Calculations on Gd5Si3C (#193) with r2SCAN meta-GGA yield a mean Bader charge on gadolinium atoms of 1.48 e, a mean Bader charge on silicon atoms of -1.81 e and a mean Bader charge on carbon atoms of -1.95 e.
With r2SCAN meta-GGA, we obtain for Rh6CrSc (#123) a mean Bader charge on scandium atoms of 1.60 e, a mean Bader charge on chromium atoms of 1.05 e and a mean Bader charge on rhodium atoms of -0.44 e.
Calculations on ScLa3Si2 (#71) with r2SCAN meta-GGA yield a mean Bader charge on lanthanum atoms of 1.05 e, a mean Bader charge on scandium atoms of 1.00 e and a mean Bader charge on silicon atoms of -2.07 e.
Calculations on Fe5Si3 (Pbam) with r2SCAN meta-GGA yield a mean Bader charge on iron atoms of 0.02 e and a mean Bader charge on silicon atoms of -0.04 e.
Calculations on MnNa2F5 (#14) with r2SCAN+U yield a mean Bader charge on sodium atoms of 0.91 e, a mean Bader charge on manganese atoms of 2.04 e and a mean Bader charge on fluorine atoms of -0.77 e.
With r2SCAN meta-GGA, we obtain for Mn2AsP (Pmmn) a mean Bader charge on manganese atoms of 0.92 e, a mean Bader charge on arsenic atoms of -0.74 e and a mean Bader charge on phosphorus atoms of -1.09 e.
With r2SCAN+rVV10, we obtain for TaMnS4 (#10) a mean Bader charge on manganese atoms of 1.33 e, a mean Bader charge on tantalum atoms of 2.16 e and a mean Bader charge on sulfur atoms of -0.87 e.
Calculations on AuGe2 (Pnnm) with r2SCAN meta-GGA yield a mean Bader charge on gold atoms of -0.75 e and a mean Bader charge on germanium atoms of 0.37 e.
Calculations on monoclinic Na3YCl6 (P21/c) with r2SCAN+rVV10 yield a mean Bader charge on sodium atoms of 0.89 e, a mean Bader charge on yttrium atoms of 2.18 e and a mean Bader charge on chlorine atoms of -0.81 e.
With r2SCAN meta-GGA, we obtain for In2Mg2LaCa2 (#166) a mean Bader charge on calcium atoms of 1.22 e, a mean Bader charge on lanthanum atoms of 1.19 e, a mean Bader charge on magnesium atoms of 1.14 e and a mean Bader charge on indium atoms of -2.96 e.
Calculations on PaON (Pnma) with r2SCAN meta-GGA yield a mean Bader charge on protactinium atoms of 2.79 e, a mean Bader charge on oxygen atoms of -1.26 e and a mean Bader charge on nitrogen atoms of -1.52 e.
Calculations on ZnTlI3 (#1) with r2SCAN+rVV10 yield a mean Bader charge on thallium atoms of 0.65 e, a mean Bader charge on zinc atoms of 0.80 e and a mean Bader charge on iodine atoms of -0.48 e.
Calculations on Os3Sc12Br16 (#2) with r2SCAN+rVV10 yield a mean Bader charge on scandium atoms of 1.63 e, a mean Bader charge on osmium atoms of -2.67 e and a mean Bader charge on bromine atoms of -0.72 e.
Calculations on NpSr5N5 (#5) with r2SCAN meta-GGA yield a mean Bader charge on strontium atoms of 1.35 e, a mean Bader charge on neptunium atoms of 2.23 e and a mean Bader charge on nitrogen atoms of -1.72 e.
With r2SCAN meta-GGA, we obtain for NiCoFe14 (#65) a mean Bader charge on iron atoms of 0.05 e, a mean Bader charge on cobalt atoms of -0.25 e and a mean Bader charge on nickel atoms of -0.43 e.
With r2SCAN meta-GGA, we obtain for SnTa2O6 (C2/m) a mean Bader charge on tin atoms of 1.60 e, a mean Bader charge on tantalum atoms of 2.95 e and a mean Bader charge on oxygen atoms of -1.25 e.
Calculations on Ti4BiSb (I4mm) with r2SCAN meta-GGA yield a mean Bader charge on titanium atoms of 0.85 e, a mean Bader charge on bismuth atoms of -1.63 e and a mean Bader charge on antimony atoms of -1.77 e.
With r2SCAN+U, we obtain for Magnéli phase V5O9 a mean Bader charge on vanadium atoms of 2.11 e and a mean Bader charge on oxygen atoms of -1.17 e.
With r2SCAN meta-GGA, we obtain for BeEuSm2O5 (#14) a mean Bader charge on samarium atoms of 2.14 e, a mean Bader charge on europium atoms of 1.54 e, a mean Bader charge on beryllium atoms of 1.74 e and a mean Bader charge on oxygen atoms of -1.51 e.
Calculations on Ca2BaAs2 (#164) with r2SCAN+rVV10 yield a mean Bader charge on barium atoms of 1.35 e, a mean Bader charge on calcium atoms of 1.39 e and a mean Bader charge on arsenic atoms of -2.06 e.
Calculations on Au3PdSr2As4 (#115) with r2SCAN meta-GGA yield a mean Bader charge on strontium atoms of 1.47 e, a mean Bader charge on palladium atoms of -0.30 e, a mean Bader charge on gold atoms of -0.56 e and a mean Bader charge on arsenic atoms of -0.24 e.
Calculations on (NH4)2SO3·H2O (P21/c) with r2SCAN+rVV10 yield a mean Bader charge on nitrogen atoms of -1.24 e, a mean Bader charge on hydrogen atoms of 0.53 e, a mean Bader charge on sulfur atoms of 2.59 e and a mean Bader charge on oxygen atoms of -1.36 e.
With r2SCAN meta-GGA, we obtain for Tl27Rb14Cs (#189) a mean Bader charge on cesium atoms of 0.65 e, a mean Bader charge on rubidium atoms of 0.70 e and a mean Bader charge on thallium atoms of -0.39 e.
With r2SCAN+rVV10, we obtain for GdRb2Cl5 (#62) a mean Bader charge on rubidium atoms of 0.86 e, a mean Bader charge on gadolinium atoms of 2.12 e and a mean Bader charge on chlorine atoms of -0.77 e.